Simulation summary

DFT (r2SCAN) run on V2Re3Ru2Al3 in P4mm, #99, no spin finished: ρ = 11.38 g/cm^3, cohesion energy = 6.04 eV atom⁻¹, DOS at EF = 0.59 per eV per atom
r²SCAN+rVV10 run on palladium(II) hexafluoroantimonate in R-3, #148 finished: average volume per atom = 13.3 Å³ per atom
DFT (r2SCAN) run on Cs2KZrF6 in I4/mmm, #139 finished: average volume per atom = 20.4 Å³ per atom
r²SCAN+U run on CrWCl6 in R3 finished: net magnetization = 0.50 μ_B/atom
r²SCAN+rVV10 run on Ta2NiCSe in R-3m, #166 finished: average volume per atom = 15.0 Å³ per atom
DFT (r2SCAN) run on Ba3RhH5 in I4/mcm, #140 finished: ρ = 5.23 g/cm^3, signed distance to the hull of all other phases (positive above) = 120 meV/atom, cohesion energy = 3.06 eV atom⁻¹
r²SCAN+U run on Ba5Co5O14 in C2 finished: ρ = 6.06 g/cm^3, signed distance to the hull of all other phases (positive above) = 1 meV/atom
DFT (PBE) run on KTiSe2 in R-3m, #166 finished: maximum local moment m_max = 0.81 μB, Js = 0.00 T, magnitude of the spin polarization at the Fermi level = 0.0 %, energy of the lowest non-ferromagnetic order relative to the ferromagnetic state = -1 meV per magnetic atom
HSEsol run on CsRbAu2I6 in I-4m2, #119 finished: net magnetization = 0.00 μ_B/atom
DFT (PBEsol) run on PdPtBe2 in I4/mmm finished: average volume per atom = 11.1 Å³ per atom
a test of r²SCAN's magnetic order (no splitting calculated) run on LiRuF4 in P21/c, #14 finished: HSE06 mean altermagnetic band splitting = 0.000 eV
r²SCANh run on Ba2Hf3O8 in Cmmm, #65 finished: computed smallest direct gap = 5.03 eV, ρ = 8.37 g/cm^3, signed distance to the hull of all other phases (positive above) = 34 meV/atom
DFT (r2SCAN) run on CaV2O4S in P-1 finished: average volume per atom = 13.6 Å³ per atom
DFT (r2SCAN) run on Fe3Co5B2 in P4/mbm, #127 finished: net magnetization = 1.52 μ_B/atom
spin-polarised G0W0 from HSE06 (with PBE+U's spin-orbit coupling added) run on CdFeF4 in C2/c, start: HSE06 finished: SOC-corrected G₀W₀ bandgap (HSE06 starting point) = 3.82 eV, splitting between majority- and minority-spin CBMs (HSE06-based G0W0, SOC included) = 0.21 eV, HSE06+G0W0+SOC energy of the lowest empty d level relative to the conduction band minimum = 2.61 eV
DFT (r2SCAN) run on Fe4Co3Ga in R-3m finished: maximum local moment m_max = 2.97 μB, Js = 1.96 T, magnitude of the spin polarization at the Fermi level = 5 %, energy of the lowest non-ferromagnetic order relative to the ferromagnetic state = 190 meV per magnetic atom
r²SCAN+D4 run on platinum(IV) bromide in P2/c, #13 finished: average volume per atom = 28.2 Å³ per atom
DFT (PBE) run on Tm5Ag12In3 in R-3m, #166, no spin finished: G-modulus = 16 GPa, modulus of elasticity = 46 GPa
rev-vdW-DF2 run on LiGeP in P63mc, #186 finished: formation energy = -0.34 eV atom⁻¹
HSEsol run on CsLuGeO4 in Pnma, #62 finished: computed VBM–CBM gap = 5.12 eV
r²SCAN+rVV10 run on TlCoMn3O8 in P-3m1, #164 finished: formation energy = -1.79 eV atom⁻¹
r²SCANh run on La2BiH3 in P-3m1, #164 finished: formation energy = -0.91 eV atom⁻¹
vdW-DF-cx run on CsLiPtSe3 in P63/mmc, #194 finished: average volume per atom = 27.1 Å³ per atom
DFT (r2SCAN) run on La2CuGaO6 in C2/m, #12 finished: ρ = 7.18 g/cm^3, cohesion energy = 5.74 eV atom⁻¹